First-principles data

Calculations on an ordered monolayer of the phosphonic acid C11H23O3P (R-PO(OH)2 → RPO3H* + ½ H2, R = undec-10-enyl) on adsorbate-free W(110) surface (surface density 4.04 molecules per nm², 2 in each cell) with r2SCAN+rVV10 on rev-vdW-DF2 geometries (remark: this kind of calculation missed its lab check; such changes were mostly too negative) yield a work function change upon coating of -2.74 eV.
With r2SCAN on HSE06 geometries, we obtain for a pair made of an Al-for-Mg substitution and a Sc-for-Mg substitution in rock salt magnesium oxide (charge +1, spin 1/2, about C2v symmetry, nucleus: O with 6 Mg at 2.08 to 2.13 Å, 3.62 Å from the atom with the most spin, mean of 4 alike) (remark: in a test radical the isotropic part was over 25% off the all-electron value) an isotropic hyperfine parameter a for ¹⁷O of -13.2 MHz and an anisotropic ¹⁷O hyperfine coupling constant b (A∥ = a + 2b) of -0.39 MHz.
Calculations on an O atom (bonded to 1 In, 1 Ga and 2 Zn; 3.00 Å from the defect) at an O vacancy (charge 0; the missing O was bonded to 2 In and 1 Ga; nearest metals Zn at 1.5 Å, Ga at 1.8 Å, In at 2.2 Å, In at 2.4 Å and In at 3.7 Å) in amorphous In-Ga-Zn oxide (In:Ga:Zn = 1:2:1) with LAK on r2SCAN geometries (remark: such values missed their lab check; a learned potential made the glass) yield a NQCC C_Q for ¹⁷O of 2.98 MHz.
With r2SCAN, we obtain for an O atom (bonded to 1 Ga and 3 Zn; 3.19 Å from the defect) at interstitial H (charge +1; as a hydroxyl; nearest metals Zn at 2.4 Å, Zn at 2.5 Å, Zn at 2.5 Å, Ga at 3.0 Å and Zn at 3.0 Å) in amorphous Ga-Zn mixed oxide with a molar Ga-to-Zn ratio of 1:1 (remark: not checked against measurements; a learned potential made the glass; without the cell's charged background, about 0.2 eV higher per unit of positive charge; with the core hole its sign may differ) an O 1s binding energy shift without final-state effects, relative to the O average in the defect-free film of -0.21 eV and an O 1s BE shift (initial state only, same atom, defective minus pristine) of 0.12 eV.
With HSE06, we obtain for a regular Ge-Ge bond near the GeO2/Ge(001) interface with an N atom added (distance from interface 1 into the Ge: 1.1 Å) (remark: one site in one model; the defect moves or rebonds away from this site) a net spin moment, q = +1 of 0.00 Bohr magnetons, a N–Ge bond length, the shortest bond of the N atom, in charge state +1 of 1.808 Å and an IAO atomic charge of N for the defect in charge state +1 of -0.92 e.
Calculations on β-Ga2O3 (C2/m) with Bi on 4.17% of the Ga sites (1.6×10²¹ cm⁻³) (periodic array of neutral dopants, site beside 6 O, at the undoped r2SCAN lattice, site symmetry m, no spin-orbit coupling) with TASK on r2SCAN geometries (remark: not checked against measurements) yield a shift of the valence band maximum on doping, referenced to the host atomic cores of -0.014 eV, a Bloch spectral weight of the VB edge of 90 % and a percentage contribution of bismuth to the valence band maximum (VBM) of 0.3 %.
With r2SCAN-D4/SMD//B3LYP-D4, we obtain for the aqueous oxidation of the Si-Si bond of SiF3-SiH2PH2 (a cluster model of phosphorus-doped silicon) by HO2⁻ (3 additional explicit water molecules, 1 M etchant, stepwise oxidation) (remark: this method missed its lab check) a Gibbs free energy barrier at 25 °C (largest rise from the reactants or any preceding minimum) of 16.8 kJ/mol and a log10 of the reaction rate per bond in 1/s from the Eyring equation at 25 °C with 1 M etchant of 9.8.
With r2SCAN on HSE06 geometries, we obtain for a pair made of a Mg-for-Ti substitution and a Mg-for-Ti substitution in rutile (titanium dioxide) (charge -1, spin 1/2, about C1 symmetry, nucleus: Ti with 6 O at 1.80 to 2.16 Å, 2.16 Å from the atom with the most spin) (remark: this charge is never the stable one; in a test radical the isotropic part was over 25% off the all-electron value) a ⁴⁷Ti Fermi contact term a_iso of 2.00 MHz and an axial component of the ⁴⁷Ti hyperfine tensor, (A∥ − a_iso)/2 of -0.05 MHz.
Calculations on F on O's site next to interstitial H in theta-Al2O3 (C2/m) (charge -1, spin 1/2, on the O site with 3 Al at a mean 1.83 Å, about C1 symmetry, nucleus: Al with 6 O at 1.79 to 2.03 Å, 3.24 Å from the atom with the most spin) with HSE06 (remark: this charge is never the stable one; the isotropic part lacks core polarization) yield a smallest-magnitude principal value of the ²⁷Al hyperfine tensor of 68.7 MHz, an intermediate-magnitude principal value of the ²⁷Al hyperfine tensor of 68.8 MHz and a largest-magnitude principal value of the ²⁷Al hyperfine tensor of 76.7 MHz.
With optB86b-vdW, we obtain for a stack of α-In2Se3 (fourfold side up), α-In2Se3 (fourfold side down) and α-In2Se3 (fourfold side down) (bottom to top) in AcBbA BaAcB AbBcA stacking (sites lettered from the bottom, anions in capitals) (remark: not checked against measurements; rough, as the gap is nearly or fully closed; sensitive to the choice of valence shells) an interlayer binding energy per unit area per interface of 19.28 meV Å⁻².
With r2SCAN-D4/SMD//B3LYP-D4 with no outer waters, we obtain for the conversion of aqueous [Fe(C5H7O2)(H2O)4]²⁺ to [Fe(C5H7O2)2(H2O)2]⁺ with uptake of one C5H7O2⁻ and loss of 2 H2O (ligand, in any protonation state: acetylacetonate) (remark: the same calculation in ωB97M-V/SMD missed its lab check; the method's mean absolute error on like measurements is 10.1 log units) a common logarithm of the equilibrium binding constant at 25 °C of 22.0.
With BEEF-vdW on rev-vdW-DF2 geometries, we obtain for an ordered monolayer of the carboxylic acid C12H25NO2 (R-COOH → RCOO* + ½ H2, R = 11-aminoundecyl) on adsorbate-free Ta(110) surface (surface density 5.21 molecules per nm², 2 in each cell) (remark: not checked against measurements; a carboxylate has bent over, and binds through its carbon too) a grafting energy per molecule from the vapour onto the ungrafted surface (favourable when negative) of -3.46 eV.
Calculations on an In atom (neighbours O at 2.07, 2.17, 2.23, 2.41 and 2.45 Å; H at 1.78 Å; nearest metal Zn at 2.98 Å; 1.78 Å from the defect) at interstitial H (charge -1; as H on metal; nearest metals In at 1.8 Å, Zn at 2.7 Å, In at 2.8 Å, Zn at 2.9 Å and Zn at 2.9 Å) in amorphous In-Zn mixed oxide with a molar In-to-Zn ratio of 1:5 with HSE06 ΔSCF on r2SCAN geometries (remark: not checked against measurements; a learned potential made the glass; usually not the lowest form at this charge; includes a lasting rearrangement of the glass; without the cell's charged background, about 0.2 eV higher per unit of positive charge) yield a ΔBE(In 3d) relative to the In mean in the defect-free film of -0.17 eV.
Calculations on polar orthorhombic (Pca21) ZrO2 with Si on 3.12% of the cation sites and Sn on 3.12% of the cation sites (stress-free, one quasi-random Zr30SiSnO64 cell, uniform polarization reversal with the polar and spacer layers swapping roles) with LDA (remark: not checked against measurements) yield an energy of the switched state referenced to the as-built state, dopants staying on the same sites of 3.4 meV per formula unit and a switched charge density along c divided by two (P_s) of 44.3 μC cm⁻².
Calculations on an added Nb atom in Al3Nb (I4/mmm) (having taken the site of one Al, which it pushed off, D022 structure) with r2SCAN yield a relaxation volume in a 256-site supercell of 27.7 Å3 and a distance from the point-defect atom to the closest aluminum atom of 2.48 Å.
Calculations on the reaction Pt(MeCp)(CH3)2* → Pt(CH3)2* + (MeCp)* on Si-terminated PtSi(011) (axes b < a < c) with harmonic transition-state theory on RPBE//rev-vdW-DF2 yield a 200 °C forward rate constant, log10(k/s⁻¹) of 9.8, a 300 °C forward rate constant, log10(k/s⁻¹) of 10.4 and a 400 °C forward rate constant, log10(k/s⁻¹) of 10.8.
With PBEsol on r2SCAN geometries, we obtain for Rh diffusing by the vacancy mechanism in cubic NbC (niobium monocarbide) (No. 225) (substitutional on the C site, paired with V_C) (remark: not checked against measurements; the ideal crystal is unstable in this method; activation energies built on it missed their lab check) a barrier to long-range 3D migration of 2.72 eV and a maximum saddle-point energy of the dopant-moving jumps, with the lowest dopant–vacancy pair as zero of 1.90 eV.
With r2SCAN+rVV10, we obtain for the band of the bend of SiH bonded to three Si (4 modes per cell) at the reacting site after the step Si-H* + Hf(NEt2)4 → Si-Hf(NEt2)3* + HNEt2 on Si(100)-(2×1):H with one H bonded to each Si of every dimer (lateral cell size 1.2 nm²) (remark: the product may have lower forms) a mean harmonic wavenumber weighted by IR intensity of 646 cm⁻¹ and a harmonic frequency with H replaced by D of 474 cm⁻¹.
Calculations on the reaction IrO(EtCp)* → Ir(EtCp)* + O* on Ir(100) with rev-vdW-DF2 yield an Ir-O bond length in the transition state (breaking bond) of 2.25 Å, a rigid-slab imaginary frequency at the first-order saddle point, given as a positive number of 197 cm⁻¹, a transition-state net Bader charge of the adsorbate of -0.81 e and a ZPE correction to the forward barrier of -0.05 eV.
Calculations on the band of the Si-O stretch of O bonded to Hf and Si (mixed with the Hf-O stretch of O bonded to Hf and Si; one mode per cell) at the reacting site before the step O-HfCl3* + HCOOH → O-HfCl2(O2CH)* + HCl (earlier: HfCl4 binds at O-H and loses Cl as HCl) on α-cristobalite SiO2(101) with 4.9 single silanols per nm² (1.6 nm² cell) with PBEsol (remark: not checked against measurements; rough, from few k-points) yield an IR intensity per cell summed over both in-plane directions of 240 km/mol.
Calculations on La_Si in an amorphous-SiO2 stack between TaN(001) electrodes carrying 4.0×10¹⁴ additional O per cm² (site in the amorphous SiO2 film with 4 O bonds, 9.6 Å from the electrode's outermost plane at interface 1, 8.0×10¹³ cm⁻²) with LAK (remark: one site in one model; the defect moves or rebonds away from this site; a lone defect's would differ; not checked against measurements) yield a formation energy at the electrode's Fermi level (against double hcp La and Si) of -1.14 eV.
Calculations on the band of the bend of OH bonded to two Hf (the 4th highest in wavenumber of 4 such; one mode per cell) at the reacting site after the step O-H* + MoO2Cl2 → O-MoO2Cl* + HCl on (001) facet of monoclinic HfO2 hydroxylated to 7.6 bridging OH sites per nm² (lateral cell size 1.1 nm²) with rev-vdW-DF2 (remark: not checked against measurements; the product may have lower forms) yield an IR intensity per cell with the field normal to the surface of 9.1 km/mol.
With LAK on r2SCAN geometries, we obtain for an In atom (bonded to 6 O; 3.06 Å from the defect) at interstitial H (charge +1; as a hydroxyl; nearest metals Ga at 2.4 Å, Zn at 2.5 Å, In at 2.6 Å, In at 3.1 Å and Zn at 3.1 Å) in a-InGaZnO4 cooled at a rate of 3 × 10¹² K/s (remark: such values missed their lab check, which had only other elements; a learned potential made the glass) a QCC C_Q for In-115 of -173 MHz.
Calculations on a pair made of a C-for-N substitution and a Mg-for-B substitution in cubic BN (boron nitride) (No. 216) (global-minimum configuration found for each charge state) with HSE06 (remark: not checked against measurements) yield a lowest principal value of the force dipole tensor at defect charge q = +1, Fermi level at the top of the valence band (positive when it dilates the crystal) of 17.6 eV, a median eigenvalue of P_ij for q = +1 and E_F = E_v (positive = lattice expansion) of 28.9 eV and an elastic dipole tensor, max. principal value (q = +1, E_F at VBM, > 0 for expansion) of 42.1 eV.
With HSE06, we obtain for a pair made of a F-for-O substitution and a N-for-O substitution in ordered Hf0.5Zr0.5O2 (No. 7) (polar orthorhombic phase, Hf and Zr in alternate (001) planes, charge +1, spin 1/2, on the O site with 1 Hf and 2 Zr at a mean 2.11 Å and the O site with 2 Hf and 1 Zr at a mean 2.11 Å, about C1 symmetry, nucleus: Zr with 6 O at 2.03 to 2.30 Å and 1 N at 2.22 Å, 2.22 Å from the atom with the most spin) (remark: this charge is never the stable one; the isotropic part is numerically unsure by about 3 MHz; the isotropic part lacks core polarization) a ⁹¹Zr hyperfine interaction tensor eigenvalue closest to zero of 8.94 MHz, an intermediate-magnitude principal value of the ⁹¹Zr hyperfine tensor of 10.4 MHz and a zirconium-91 principal hyperfine coupling (largest in magnitude) of 11.1 MHz.
With r2SCAN-D4//ωB97X-D3(BJ), we obtain for the reactant complex of the gas-phase ligand exchange MoH3Cl + SiH4 → MoH4 + SiH3Cl (triplet) (remark: not checked against measurements) a relative enthalpy at 298 K (vs. separated reactants) of -65.4 kJ/mol.
Calculations on Pt at the Σ13 (510)[001] symmetric tilt grain boundary in bcc Mo (one impurity atom per 0.76 nm²) with r2SCAN (remark: not checked against measurements) yield a solute segregation energy at the fracture surface, lowest-energy site of both surfaces, relative to a substitutional site in bulk Mo (negative means attraction to the surface) of -2.09 eV.
With TASK on r2SCAN geometries, we obtain for Se-doped GaP (F-43m, 7.7×10²⁰ cm⁻³, 3.12% of P sites substituted) (periodic dopants in the neutral charge state, lattice vectors of the r2SCAN-relaxed undoped host, spin-orbit effects omitted) (remark: not checked against measurements; the sampled k-points may miss some valleys) a height of the Fermi level above the conduction band bottom in the undoped crystal with the same free-electron density and a uniform neutralising background of 0.225 eV.
Calculations on the reaction Sc(N(CH3)2)3* → Sc(N(CH3)2)2* + N(CH3)2* on Al/Sc-terminated Al3Sc(111) precovered with 15.3 Al per nm² (2.03 nm² cell) with harmonic transition-state theory on rev-vdW-DF2 (remark: this method missed its lab check on clean surfaces' barriers; the surface itself rearranges; only an estimate, as no saddle converged; may be too fast, as any rise to the separated fragments isn't counted) yield a log10 of the reaction probability per incident gas molecule at 300 °C of 0.0.
Calculations on an In atom (bonded to 5 O; 3.28 Å from the defect) at interstitial H (charge -1; as H on metal; nearest metals In at 1.8 Å, In at 2.0 Å, In at 3.1 Å, In at 3.2 Å and In at 3.2 Å) in amorphous In2O3 (a-In2O3) with HSE06 on r2SCAN geometries (remark: such values missed their lab check, which had only other elements; a learned potential made the glass; usually not the lowest form at this charge) yield a QCC C_Q for In-115 of 189 MHz.
Calculations on the reaction Al(C2H5)(hfac)* → Al(hfac)* + C2H5* on Al/Cu-terminated θ-CuAl2(101) (hfac: hexafluoroacetylacetonate) with RPBE//rev-vdW-DF2 (remark: this method puts whole depositions too far uphill) yield a reaction energy for separately adsorbed reactants and products of 0.45 eV.
With PBE0-D3(BJ)/SMD//B3LYP-D4, we obtain for the oxidation by aqueous HO2⁻ of the Si-Si back bond of SiF-Si at a corner of an H-capped Si10 cluster ((111) model) (3 additional explicit water molecules, 1 M etchant, stepwise oxidation) (remark: this method missed its lab check; no saddle was found, so a constrained structure stands in for it) a relative Gibbs energy of TS1 (Si-O formation, 25 °C, separated reactants taken as zero) of 38.9 kJ/mol.